DFT results

- tetragonal CdAs4 (112) (P4_12_12, #92): r²SCAN+rVV10 specific surface energy 0.65 J m-2
- K2Al4GeSiAs2 (P3m1), temperature: 300: r²SCAN+rVV10 κ_L along c at room temperature (r2SCAN-BTE) 1.93 W/m·K